Simulation summary

With r2SCAN, we obtain for a Heᵢ center in AlN [#36] a change in total magnetic moment of the cell on adding one He atom of 0.00 μB.